r²SCAN+rVV10 gives a surface Co atom (bonded to 9 Co, and to C and Al of the adsorbate; 0.1 Å above the adsorbate-free surface's top heavy atom) beside intact adsorbed AlMe2Cl on pristine Co(0001) (coverage 1.19 per nm²) (remark: partly dissociated, with a bond stretched by over 18%; at best metastable, as a reacted form is lower) a shortest Co–Co bond of 2.41 Å, a longest Co-Co bond distance of 2.55 Å, a substrate–adsorbate bond distance d(Co–C) of 2.11 Å and a substrate–adsorbate bond distance d(Co–Al) of 2.38 Å.